First-principles data

We ran GGA-PBEsol on rock-salt BaO (Fm-3m) and found that its compression modulus is 78 GPa. In experiments on it, the bulk modulus is 66.2 GPa (6-coordinated). We ran rev-vdW-DF2 on CsRb2K2LiBi2 (No. 166) and found that its compression modulus is 11 GPa.